DFT results

compound, space group, case, theory, remark, result, measured
La4PtZn2Pd, Pmm2, -, PET-OMat-S (machine-learned potential), -, shear modulus (VRH average) 13.45 GPa; polycrystalline Young's modulus (Hill) 37.19 GPa; ν (Hill average) 0.382; longitudinal wave speed c_L in a polycrystal 3.028 km s⁻¹; transverse sound velocity v_t of the polycrystalline aggregate 1.322 km s⁻¹; elastic-constant Debye temperature T_D 148.8 K, -
RbNa3Ga4H4, Pm, -, SevenNet-0 (machine-learned potential), -, shear modulus (VRH average) 6.22 GPa; polycrystalline Young's modulus (Hill) 16.22 GPa; ν (Hill average) 0.304; longitudinal wave speed c_L in a polycrystal 2.755 km s⁻¹; transverse sound velocity v_t of the polycrystalline aggregate 1.463 km s⁻¹; elastic-constant Debye temperature T_D 176.9 K, -
orthorhombic Zr3Hf2TiGe2P, Ama2, -, MACE-MPA-0 (machine-learned potential), -, shear modulus (VRH average) 80.33 GPa; polycrystalline Young's modulus (Hill) 204.9 GPa; largest normal-mode wavenumber at the simulation cell's Brillouin-zone center 343.7 cm⁻¹; ΔE relative to the Amm2 ordered structure (67% unlike pairs) 7.287 meV per atom; ν (Hill average) 0.276; longitudinal wave speed c_L in a polycrystal 5.511 km s⁻¹, -
ZrPdAl, Imma, -, PET-MAD-S 1.6 (machine-learned potential), -, shear modulus (VRH average) 84.06 GPa; polycrystalline Young's modulus (Hill) 210.0 GPa; ν (Hill average) 0.249; longitudinal wave speed c_L in a polycrystal 5.852 km s⁻¹; transverse sound velocity v_t of the polycrystalline aggregate 3.382 km s⁻¹; elastic-constant Debye temperature T_D 435.4 K, -
cubic SrPbGe2O6, Fm-3m, -, PBEsol, -, shear modulus (VRH average) 118.8 GPa; polycrystalline Young's modulus (Hill) 292.3 GPa; c11 297.7 GPa; c12 121.8 GPa; c44 145.3 GPa; ν (Hill average) 0.230, -
tetragonal TaNbS5, P4/nmm, -, PBEsol, -, shear modulus (VRH average) 17.45 GPa; polycrystalline Young's modulus (Hill) 46.66 GPa; c11 82.40 GPa; c12 44.86 GPa; c13 33.71 GPa; c33 54.58 GPa, -
orthorhombic Fr8Pd4Bi3Sb, Imm2, -, PET-MAD-S 1.6 (machine-learned potential), -, shear modulus (VRH average) 6.65 GPa; polycrystalline Young's modulus (Hill) 17.87 GPa; ν (Hill average) 0.342; longitudinal wave speed c_L in a polycrystal 1.945 km s⁻¹; transverse sound velocity v_t of the polycrystalline aggregate 0.953 km s⁻¹; elastic-constant Debye temperature T_D 91.73 K, -
tetragonal Sc3PtNi2, P4/mmm, -, MACE-MPA-0 (machine-learned potential), -, shear modulus (VRH average) 44.00 GPa; polycrystalline Young's modulus (Hill) 117.1 GPa; c11 169.4 GPa; c12 83.78 GPa; c13 87.89 GPa; c33 179.9 GPa, -
MgZn4S3Se2, I-4m2, -, PET-MAD-S 1.6 (machine-learned potential), -, shear modulus (VRH average) 28.25 GPa; polycrystalline Young's modulus (Hill) 74.13 GPa; c11 113.2 GPa; c12 29.18 GPa; c13 53.93 GPa; c33 90.89 GPa, -
orthorhombic In2B2As3Bi, Fmm2, -, PET-OMat-S (machine-learned potential), -, shear modulus (VRH average) 12.03 GPa; polycrystalline Young's modulus (Hill) 33.81 GPa; ν (Hill average) 0.405; longitudinal wave speed c_L in a polycrystal 3.476 km s⁻¹; transverse sound velocity v_t of the polycrystalline aggregate 1.389 km s⁻¹; elastic-constant Debye temperature T_D 165.2 K, -
Ni2CoAl4, P4/mmm, -, MACE-MPA-0 (machine-learned potential), -, shear modulus (VRH average) 73.84 GPa; polycrystalline Young's modulus (Hill) 188.9 GPa; c11 266.7 GPa; c12 56.84 GPa; c13 99.53 GPa; c33 236.9 GPa, -
orthorhombic MgSc5Ni3Au3, Imm2, -, PET-OMat-S (machine-learned potential), -, shear modulus (VRH average) 31.11 GPa; polycrystalline Young's modulus (Hill) 84.24 GPa; ν (Hill average) 0.354; longitudinal wave speed c_L in a polycrystal 4.160 km s⁻¹; transverse sound velocity v_t of the polycrystalline aggregate 1.978 km s⁻¹; elastic-constant Debye temperature T_D 254.3 K, -
WCu7, Fm-3m, -, MACE-MPA-0 (machine-learned potential), -, shear modulus (VRH average) 45.64 GPa; polycrystalline Young's modulus (Hill) 124.4 GPa; c11 175.2 GPa; c12 139.0 GPa; c44 83.13 GPa; ν (Hill average) 0.363, -
monoclinic Co2Pd4Ni3, C2/m, -, EAM (force field), -, shear modulus (VRH average) 48.41 GPa; polycrystalline Young's modulus (Hill) 132.1 GPa; ν (Hill average) 0.364; longitudinal wave speed c_L in a polycrystal 4.706 km s⁻¹; transverse sound velocity v_t of the polycrystalline aggregate 2.174 km s⁻¹; elastic-constant Debye temperature T_D 310.4 K, -
Pd8Li, I4/mmm, -, GFN1-xTB (tight binding), -, shear modulus (VRH average) 25.44 GPa; polycrystalline Young's modulus (Hill) 71.53 GPa; c11 166.9 GPa; c12 96.10 GPa; c13 116.6 GPa; c33 143.8 GPa, -
Fe3Al2B2, Cmmm, -, MACE-MPA-0 (machine-learned potential), -, shear modulus (VRH average) 118.1 GPa; polycrystalline Young's modulus (Hill) 289.7 GPa; ν (Hill average) 0.226; longitudinal wave speed c_L in a polycrystal 7.458 km s⁻¹; transverse sound velocity v_t of the polycrystalline aggregate 4.437 km s⁻¹; elastic-constant Debye temperature T_D 687.9 K, -
SiSeS, P-4m2, on the lattice of GeSeS, r2SCAN+D3(BJ), "doubtful: a control may not isolate what it is meant to, or may not be quite as described", shear modulus (VRH average) 19.96 GPa; polycrystalline Young's modulus (Hill) 47.72 GPa; c11 137.5 GPa; c12 -10.75 GPa; c13 7.14 GPa; c44 11.50 GPa, -
tetragonal CaFeCoSiGe, P4mm, -, MACE-MPA-0 (machine-learned potential), -, shear modulus (VRH average) 53.72 GPa; polycrystalline Young's modulus (Hill) 136.4 GPa; c11 160.0 GPa; c12 50.09 GPa; c13 79.04 GPa; c33 153.3 GPa, -
orthorhombic Nb3C2N, Immm, -, PET-OMAD-S (machine-learned potential), -, shear modulus (VRH average) 152.4 GPa; polycrystalline Young's modulus (Hill) 388.1 GPa; ν (Hill average) 0.273; longitudinal wave speed c_L in a polycrystal 7.794 km s⁻¹; transverse sound velocity v_t of the polycrystalline aggregate 4.353 km s⁻¹; elastic-constant Debye temperature T_D 650.7 K, -
orthorhombic Mn2Mg5Ga, Pbam, -, PET-OMat-S (machine-learned potential), -, shear modulus (VRH average) 23.71 GPa; polycrystalline Young's modulus (Hill) 60.14 GPa; ν (Hill average) 0.268; longitudinal wave speed c_L in a polycrystal 4.705 km s⁻¹; transverse sound velocity v_t of the polycrystalline aggregate 2.649 km s⁻¹; elastic-constant Debye temperature T_D 331.8 K, -
W2Ta3Ni, P4/mmm, -, PET-OMat-S (machine-learned potential), -, shear modulus (VRH average) 58.25 GPa; polycrystalline Young's modulus (Hill) 160.5 GPa; ν (Hill average) 0.378; longitudinal wave speed c_L in a polycrystal 4.250 km s⁻¹; transverse sound velocity v_t of the polycrystalline aggregate 1.882 km s⁻¹; elastic-constant Debye temperature T_D 249.3 K, -
orthorhombic Hf3ZrAs4O2, Amm2, -, MACE-MPA-0 (machine-learned potential), -, shear modulus (VRH average) 13.11 GPa; polycrystalline Young's modulus (Hill) 36.76 GPa; ν (Hill average) 0.403; longitudinal wave speed c_L in a polycrystal 3.778 km s⁻¹; transverse sound velocity v_t of the polycrystalline aggregate 1.526 km s⁻¹; elastic-constant Debye temperature T_D 168.9 K, -
orthorhombic Pd3Al5, Pmmm, -, EAM (force field), doubtful: it relaxed to a cell whose proportions differ from the given one's by over 8%, shear modulus (VRH average) 37.47 GPa; polycrystalline Young's modulus (Hill) 101.2 GPa; ν (Hill average) 0.350; longitudinal wave speed c_L in a polycrystal 5.227 km s⁻¹; transverse sound velocity v_t of the polycrystalline aggregate 2.511 km s⁻¹; elastic-constant Debye temperature T_D 334.5 K, -
orthorhombic perovskite MgTiO3, Pnma, -, r²SCAN, -, shear modulus (VRH average) 116.8 GPa; polycrystalline Young's modulus (Hill) 293.6 GPa; ν (Hill average) 0.257; longitudinal wave speed c_L in a polycrystal 9.382 km s⁻¹; transverse sound velocity v_t of the polycrystalline aggregate 5.367 km s⁻¹, "MgTiO3 (ilmenite structure, R-3): longitudinal speed of sound 8.38 km/s (polycrystal), transverse speed of sound 4.49 km/s (polycrystal)"